Simulation summary

SiO2 on biaxially strained Si0.75Ge0.25(001) (in-plane lattice constant of Si), Si dangling bond (backed by two Si and one Ge, a model of the Pb1 centre) near the interface, 1.0 Å into the Si0.75Ge0.25 from interface 1, total charge 0, reaction: Si-Cl + H2O → Si-OH + HCl
functional: RPBE
remark: one path at one site in one model; an end point may not be fully relaxed; not checked against measurements
forward energy barrier: 1.42 eV
reverse activation energy: 0.71 eV
reaction energy, ΔE: 0.71 eV